According to r2SCAN, Ir₄SrSi₃ [#123] has a crystal density of 11.78 g/cm^3, an E_compound − E_competing phases of 28 meV/atom, a cohesive energy of 6.34 eV atom⁻¹ and a DOS at EF of 0.35 per eV per atom.
According to r²SCAN+U, Ti₃Fe₂Bi₆O₁₈ [#8] has a crystal density of 7.83 g/cm^3 and an E_compound − E_competing phases of 26 meV/atom.
According to r2SCAN, Sc₇Ge₂Te₂ [#44] has a crystal density of 4.81 g/cm^3, an E_compound − E_competing phases of 41 meV/atom, a cohesive energy of 4.59 eV atom⁻¹ and a DOS at EF of 0.57 per eV per atom.
At the r²SCAN+rVV10 level, orthorhombic SnS [#62] shows a crystal density of 5.08 g/cm^3, an E_compound − E_competing phases of -91 meV/atom and a cohesive energy of 3.77 eV atom⁻¹. Experiment gives it a density of 5.08 g/cm³ (288 to 298 K) and a cohesive energy of 682 kJ/mol (heats of formation).
At the r²SCAN+U level, V₃CaO₆ [#137] shows a crystal density of 4.61 g/cm^3, an E_compound − E_competing phases of 44 meV/atom and a DOS at EF of 0.14 per eV per atom.
At the r²SCAN+rVV10 level, CsDy2Cu3S5 [Cmcm] shows a crystal density of 5.89 g/cm^3 and an E_compound − E_competing phases of -7 meV/atom.
At the r2SCAN level, MoGd₂O₆ [#15] shows a crystal density of 7.06 g/cm^3, an E_compound − E_competing phases of -51 meV/atom and a cohesive energy of 6.56 eV atom⁻¹.
According to r2SCAN, chalcopyrite ZnSiAs₂ [#122] has a crystal density of 4.71 g/cm^3, an E_compound − E_competing phases of -106 meV/atom and a cohesive energy of 3.25 eV atom⁻¹. Measurements on ZnSiAs2 (I-42d) find a density of 4.7 g/cm³ (chalcopyrite).
According to r2SCAN, VGe₂ [#180] has a crystal density of 7.52 g/cm^3, an E_compound − E_competing phases of 95 meV/atom, a cohesive energy of 4.27 eV atom⁻¹ and a DOS at EF of 0.38 per eV per atom.
According to r2SCAN, ilmenite-type LiAsO₃ [#148] has a crystal density of 4.54 g/cm^3, an E_compound − E_competing phases of -39 meV/atom and a cohesive energy of 4.31 eV atom⁻¹. In the lab, LiAsO3 (C2/c) shows a density of 3.66 g/cm³ (single crystal, pycnometry).
According to r²SCAN+U, CaMo2O4 [I41/amd] has a crystal density of 5.15 g/cm^3.
At the r²SCAN+rVV10 level, InAgTeSe [#24] shows a crystal density of 5.85 g/cm^3, an E_compound − E_competing phases of 11 meV/atom and a cohesive energy of 3.14 eV atom⁻¹.
At the r2SCAN level, Mn3Al2Ge [Pmmm] shows a crystal density of 5.75 g/cm^3, an E_compound − E_competing phases of 15 meV/atom, a cohesive energy of 3.71 eV atom⁻¹ and a DOS at EF of 0.40 per eV per atom.
At the r²SCAN+rVV10 level, Cd₂Ge₂Sb₃P [#5] shows a crystal density of 5.56 g/cm^3, an E_compound − E_competing phases of 62 meV/atom and a cohesive energy of 2.85 eV atom⁻¹.
According to r2SCAN, BiCs₃ [#225] has a crystal density of 4.91 g/cm^3, an E_compound − E_competing phases of -81 meV/atom and a cohesive energy of 1.58 eV atom⁻¹. As measured, BiCs3 (Fm-3m) has a density of 4.92 g/cm³ (β).
According to r2SCAN, scheelite-type MoCaO₄ has a crystal density of 4.27 g/cm^3, an E_compound − E_competing phases of -186 meV/atom and a cohesive energy of 5.93 eV atom⁻¹. When it is measured, the density is 4.34 g/cm³ (powellite, natural mineral, typical average).